{"compound": "InGaZnO₄ (indium gallium zinc oxide)", "space_group": "P2/m", "system": "silver incorporated on the gallium sublattice (Ag_Ga), no cation disorder, lowest-energy defect geometry at each charge", "method": "DD-r2SCAN", "remark": "not checked against measurements", "transition level above valence band (0/-1) [eV]": 1.94, "pressure coefficient of the transition level's height above the valence band (0/-1) [meV/GPa]": 13, "pressure coefficient of the transition level's depth below the conduction band (0/-1) [meV/GPa]": 10}
{"compound": "B-Nb₂O₅", "space_group": "C2/c", "system": "interstitial molybdenum atom (Moᵢ)", "method": "r2SCAN with HSE06 band edges", "remark": "a lower state may be missing; less sure for a partly filled d or f shell; a charge may not be stable; the host's gap is unsure", "transition level above valence band (+3/+2) [eV]": 2.98, "transition level below conduction band (+3/+2) [eV]": 1.08, "transition level above valence band (+2/+1) [eV]": 3.07, "transition level below conduction band (+2/+1) [eV]": 0.99}
{"compound": "MgO (magnesium oxide)", "system": "phosphorus incorporated on the oxygen sublattice (P_O), μ_tot(q = +3) = 0 μB, μ_tot(q = +2) = 1 μB", "method": "HSE06", "remark": "it has rearranged away from the named sites; one charge is never the lowest (negative U)", "transition level above valence band (+3/+2) [eV]": 2.48, "transition level below conduction band (+3/+2) [eV]": 4.06}
{"compound": "cubic Y₂O₃", "space_group": "Ia3̄", "system": "nickel incorporated on the yttrium sublattice (Ni_Y), global-minimum configuration found for each charge state", "method": "HSE06", "remark": "not checked against measurements", "transition level above valence band (+1/0) [eV]": 1.08, "pressure coefficient of the transition level's height above the valence band (+1/0) [meV/GPa]": 37, "pressure coefficient of the transition level's depth below the conduction band (+1/0) [meV/GPa]": -9}
{"compound": "alpha-SnO", "space_group": "P4/nmm", "system": "Cl on O's site", "method": "r2SCAN+rVV10 with HSE06 band edges + a hydrogenic model with r2SCAN's band mass", "remark": "an unsure finite-size correction; this method missed its lab check", "transition level above valence band (+1/0) [eV]": 0.26, "transition level below conduction band (+1/0) [eV]": 0.01}
{"compound": "Fe on Mo's site in free-standing monolayer 2H-MoS2", "method": "r2SCAN+rVV10 with spin–orbit coupling", "remark": "such values missed their lab check", "transition level above valence band (0/-1) [eV]": 1.32, "transition level below conduction band (0/-1) [eV]": 0.41, "transition level relative to the vacuum level (0/-1) [eV]": -4.80, "transition level above valence band (-1/-2) [eV]": 2.19, "transition level below conduction band (-1/-2) [eV]": -0.46, "transition level relative to the vacuum level (-1/-2) [eV]": -3.93}
{"compound": "Ni on Se's site in free-standing monolayer InSe", "method": "HSE06", "remark": "the same atoms are lower as another defect; such values missed their lab check", "transition level above valence band (+1/0) [eV]": 0.74, "transition level below conduction band (+1/0) [eV]": 1.53, "transition level relative to the vacuum level (+1/0) [eV]": -5.70, "transition level above valence band (0/-1) [eV]": 2.02, "transition level below conduction band (0/-1) [eV]": 0.25, "transition level relative to the vacuum level (0/-1) [eV]": -4.42}
{"compound": "In adatom on free-standing monolayer 2H-MoSe₂", "method": "rev-vdW-DF2", "remark": "such values missed their lab check", "transition level above valence band (+1/0) [eV]": 1.10, "transition level below conduction band (+1/0) [eV]": 0.40, "transition level relative to the vacuum level (+1/0) [eV]": -4.44, "transition level above valence band (0/-1) [eV]": 1.78, "transition level below conduction band (0/-1) [eV]": -0.29, "transition level relative to the vacuum level (0/-1) [eV]": -3.75}
{"compound": "α-quartz SiO2", "space_group": "P3221", "system": "N on O's site", "method": "G₀W₀@r2SCAN + r2SCAN relaxation energies", "remark": "the host's gap may be too narrow; not converged with the cell's size; not checked against measurements", "transition level above valence band (0/-1) [eV]": 4.91}
{"compound": "interstitial O in amorphous In-Ga-Zn oxide (In:Ga:Zn = 3:2:1)", "system": "at a site where it rests at charge 0 as a peroxide ion, with O bonded to In at 2.12 Å, In at 2.18 Å, and O bonded to In at 2.19 Å, In at 2.25 Å", "method": "HSE06", "remark": "a learned potential made the glass; not checked against measurements, and a related check on crystals missed; one site in one model", "transition level above valence band (0/-2) [eV]": 1.79}
{"compound": "wurtzite GaN", "space_group": "P63mc", "system": "Ag on Ga's site, net spin 3 μB at charge +1 and 2 μB at charge 0", "method": "HISS", "remark": "this method missed its lab check", "transition level above valence band (+1/0) [eV]": 0.97, "transition level below conduction band (+1/0) [eV]": 3.09}
{"compound": "WO₃ (tungsten oxide)", "space_group": "P2₁/c", "system": "interstitial carbon atom (Cᵢ)", "method": "DD-RSH-CAM", "remark": "a lower state may be missing; this method missed its lab check", "transition level above valence band (+4/+3) [eV]": 2.91, "transition level below conduction band (+4/+3) [eV]": 0.96}